Computed values

Calculations on Al$_3$In$_3$P$_2$Sb$_4$ (P3m1, trigonal) with GGA-PBE yield an a-axis length of 4.377 Å and a lattice parameter c of 21.59 Å.

Calculations on a Cl$_\text{Se}$ center (site 4 of 5) in MoW$_3$S$_3$Se$_5$ (P3m1, trigonal) (1-in-15 replacement) with PBE+D3(BJ) yield an a-axis length of 3.223 Å, a lattice parameter c of 25.04 Å, an average distance from the dopant site to its 3 nearest neighbors of 2.512 Å and a change in cell volume per atom of -0.558 %.

With GGA-PBEsol, we obtain for Ti2CSi (Imm2) an a-axis length of 2.941 Å, a cell parameter along the b axis of 7.033 Å, a lattice parameter c of 4.655 Å, a density ρ of 4.686 g cm⁻³, a mean nearest-neighbour (NN) spacing of 2.116 Å and a shortest interatomic distance d$_{min}$ of 1.975 Å.

With GGA-PBEsol, we obtain for L12 Ni$_3$Pt (Pm$\bar{3}$m, cubic) an a-axis length of 3.599 Å, a density ρ of 13.22 g cm⁻³, a mean nearest-neighbour (NN) spacing of 2.545 Å and a shortest interatomic distance d$_{min}$ of 2.545 Å. Experimentally, it has a = 3.65 Å (L1_2).

With r²SCAN, we obtain for ZnHgS$_2$ (P6$_3$mc, hexagonal) an a-axis length of 3.968 Å and a lattice parameter c of 13.26 Å.

Calculations on Ga substituting for Si (10-fold site) in TiTaSi4 (F222) (1 in 24) with GGA-PBEsol yield an a-axis length of 4.792 Å, a cell parameter along the b axis of 8.253 Å, a lattice parameter c of 8.571 Å, an average distance from the dopant site to its 10 nearest neighbors of 2.689 Å and a change in cell volume per atom of 0.516 %.

Calculations on a sheet of Ga2TeSe with GGA-PBEsol yield an a-axis length of 3.905 Å, a mean nearest-neighbour (NN) spacing of 2.496 Å, an out-of-plane distance between the outermost atoms of 4.872 Å and a mean Ga–neighbor distance (4 nearest neighbors) of 2.531 Å.

With GGA-PBE, we obtain for a Zn$_\text{Al}$ center in AlGaInAs$_3$ (P3m1, trigonal) (25% Zn doping) an a-axis length of 4.148 Å, a lattice parameter c of 10.25 Å, an average distance from the dopant site to its 4 nearest neighbors of 2.492 Å and a change in cell volume per atom of -0.555 %.